Calculated properties

Formula	Space group	System	Method	Remark	Surface energy σ [J m⁻²]
TiTaMoAl	P4mm	(110) surface, 11.5 Å film	r²SCAN+SOC	doubtful: it includes the strain energy of another functional's geometry	2.4
HfTi2C	Cmmm	(100) surface, 11.4 Å film	mBEEF	doubtful: it includes the strain energy of another functional's geometry	1.8
monoclinic Tl2PdHgCl6(010) surface	C2/m	film thickness 10.2 Å	rSCAN	doubtful: it includes the strain energy of another functional's geometry	0.2
tetragonal SrPd2P4(100) surface	I4/mmm	film thickness 10.3 Å	PET-OMAD-S (machine-learned potential)	-	0.7